Calculated properties

With r²SCAN, we obtain for ordered Mg$_{0.5}$Zn$_{0.5}$Te$_{0.75}$Se$_{0.25}$ in Pm an enthalpy of formation of -0.9 eV per atom.
Calculations on Au4Bi4O4Se3S in Imm2 with r²SCAN yield an enthalpy of formation of -0.7 eV per atom.
With r²SCAN-L, we obtain for UNi3Pt2 in Imm2 (remark: doubtful: it includes the strain energy of another functional's geometry) an enthalpy of formation of -0.4 eV per atom.
Calculations on ordered Zr$_{0.375}$Ti$_{0.625}$Si in Pm with PET-OMat-S (machine-learned potential) yield an enthalpy of formation of -0.8 eV per atom.
With N12, we obtain for the Co-Ni-Pt-Al compound Co$_{10}$NiPtAl$_{4}$ in Imm2 (remark: doubtful: it includes the strain energy of another functional's geometry) an enthalpy of formation of -0.3 eV per atom.
With PBEsol, we obtain for BaVNiAsP in C222$_{1}$ an enthalpy of formation of -0.8 eV per atom.
With PBEsol, we obtain for the Ni-Pd-Ti compound NiPd$_{3}$Ti$_{4}$ in Cm an enthalpy of formation of -0.5 eV per atom.
When SrN6 (Fddd) is measured, the formation enthalpy is 6.8 kJ/mol. Calculations on strontium nitride (SrN$_{6}$) in Fddd with PET-OMat-S (machine-learned potential) yield an enthalpy of formation of -0.3 eV per atom.